DFT results

SnSiO4 (I-4), substitutional F impurity at the O site, dopant: F, 12.5% / DFT (PBEsol) / lattice constant a 5.277 Å / lattice constant c 8.467 Å / mean distance from the doped site to its nearest neighbour 1.624 Å / change in volume per atom 8.520 %
In4Ga2As3P3 (P1) / DFT (r2SCAN) / density 5.059 g/cm³ / mean distance to the nearest neighbour 2.464 Å / lattice constant a 7.172 Å / lattice constant b 7.172 Å / lattice constant c 7.173 Å / mean distance from P to its 4 nearest neighbours 2.499 Å
Sb2Se2Te (R-3m) / PBEsol+D3 (remark: doubtful: the gap is so narrow that the bands may be crossed or inverted) / calculated smallest direct gap 0.083 eV
Si2CGe (R3m), neutral F interstitial, 28-atom cell / RPBE / density of states within about 0.4 eV of the Fermi level 0.178 states/eV per atom
NbHf3N4 (Pm-3m) / DFT (PBEsol) / density of states within about 0.4 eV of the Fermi level 0.378 states/eV per atom / highest zone-centre vibration of the computed cell 531.8 cm⁻¹
Ni3Pd2(001) (C2/m), 10.9 Å thick / DFT (PBE) / surface energy 1.79 J/m²
Ga5P4As (Cm) / PBE+D3 (remark: doubtful) / mean electron mass 0.32 electron masses
AuCu3Sn4 (P2/m), neutral Au vacancy, 32-atom cell, from the pure elements / DFT (r2SCAN) / defect formation energy 0.89 eV
KI (Pm-3m), (110) surface, 9.2 Å film / DFT (r2SCAN) (remark: doubtful: it includes the strain energy of another functional's geometry) / surface energy 0.16 J/m² [lab value: KI (Fm-3m): surface energy 0.139 J/m² ((001) face, extrapolated to 0 K, cleavage or contact angle)]
graphite (C) (P63/mmc), sheet, 2 layers / DFT-LDA / cleavage energy 0.15 J/m²
MoP(10-10) (P63/mmc), 5.5 Å thick / MACE-MPA-0 (machine-learned potential) / surface energy 1.63 J/m²
Al5In2(100) (C2/m), 8.9 Å thick / DFT (PBE) (remark: doubtful: it includes the strain energy of another functional's geometry) / surface energy 0.77 J/m²
Si3GeO8 (P-4m2) / SevenNet-0 (machine-learned potential) (remark: doubtful: the cell and its end members may not have kept one structure) / energy of mixing from SiO2 and GeO2 in the Fd-3m structure 5.194 meV/atom
antiperovskite Ca3NBi (Pm-3m) / DFT (PBE) / shear modulus (Hill average) 46.99 GPa / Young's modulus (Hill average) 109.4 GPa / elastic constant C11 112.7 GPa / elastic constant C12 25.10 GPa / elastic constant C44 49.27 GPa / Poisson's ratio (Hill average) 0.164
Sc4YN5 (C2/m) / PET-OMat-S+D3(BJ) (machine-learned potential) (remark: without LO-TO splitting) / top optical phonon 618 cm⁻¹
TiZrGe2Si2 (C2) / DFT (PBE) / volume 16.4 Å³ per atom